DFT results

alpha-quartz SiO2 in P3221, S on O's site, net spin 1 μB at charge +1 and 0 μB at charge 0 by DFT-HSE06 => trap level E<sub>t</sub> − E<sub>v</sub> (1+/0) 1.57 eV, trap depth E<sub>c</sub> − E<sub>t</sub> (1+/0) 6.26 eV
c-silicon, substitutional Be, charge -1, spin 1/2, about C3v symmetry, nucleus: Be with 4 Si at 2.20 to 2.37 Å, part of the defect, 2.37 Å from the atom with the most spin by r2SCAN on HSE06 geometries (remark: probably depends on the cell's size) => isotropic hyperfine coupling constant for ⁹Be -2.23 MHz, ⁹Be anisotropic hyperfine parameter b (A∥ = a + 2b) -1.36 MHz, quadrupole interaction constant eQV_zz/h for ⁹Be 0.69 MHz, Voronoi spin population of the atom 0.096 electrons
SiH<sub>2</sub>Cl<sub>2</sub> adsorbed on OH-terminated amorphous InGaZnO<sub>4</sub> (6.9 OH nm⁻²), molecularly adsorbed at 0.86 per nm² by HSE06-D3//r2SCAN+rVV10 (remark: not checked against measurements; one small patch, and a learned potential made the glass; the surface is metastable, as it has a lower form; at best metastable, as a reacted form is lower in r2SCAN+rVV10) => E<sub>ad</sub> (negative values indicate attraction to the surface) -1.15 eV
bare (0001) face of ruthenium, reaction C5H7O2* + H2 → Hacac + H* at a full inhibitor layer of acetylacetone (enol) (bound by Hacac → C5H7O2* + ½ H2; 2.5 per nm²), cell footprint 1.57 nm² by RPBE//r2SCAN+rVV10 (remark: r2SCAN+rVV10 missed its lab check on layers' densities and losses; the adsorbed molecule has a nearly broken bond) => activation energy from the adsorbed state 0.38 eV